Crystal  Symmetry  Case  Functional  Work function [eV]
B2 MnNi  Pm-3m  (110) surface  r²SCAN  4.59
Ta2NbB2(301)  P4/mbm, No. 127  -  r²SCAN  4.09
TaW3(112)  Immm, No. 71  -  r²SCAN  4.77
BaCuSbF(114)  P4/nmm, No. 129  -  r²SCAN+rVV10  3.52
Ca2MgPd2(001)  Immm, No. 71  -  r²SCAN  2.40
Sc4ZrAu5(30-1)  C2/m, No. 12  -  r²SCAN  3.73
CoNiB2(110)  Amm2, No. 38  -  r²SCAN  5.31
Hf3CN(2-1-13)  R-3, No. 148  -  r²SCAN  3.78
Li3Ag2Zn4(0001)  P-3m1, No. 164  -  r²SCAN  2.84
Ta2W3Si10(11-1)  C2/m, No. 12  -  r²SCAN  5.04
TiNb2(010)  P21/m, No. 11  -  r²SCAN+rVV10  4.64
FeNi(213)  I41/amd, No. 141  -  r²SCAN  4.42
SrRh2Sb2  P4/nmm  (103) surface  r²SCAN  3.87
Ta4GeTe(001)  P4/nmm, No. 129  -  r²SCAN+rVV10  3.86
Pd2AgAu2(311)  Cmmm, No. 65  -  r²SCAN  4.96
InTe (indium monotelluride)  Pm-3m, No. 221  (111) surface  r²SCAN+rVV10  4.92